Simulation summary

Q: What does optB88-vdW give for the (110) facet of La$_3$Cu (space group P4/mmm) (5.1-Å-thick slab)?
A: The work function φ is 2.96 eV.

Q: What does r²SCAN give for the (10$\bar{1}$0) facet of TaW$_6$ (space group R$\bar{3}$) (3.4-Å-thick slab)?
A: The work function φ is 4.64 eV.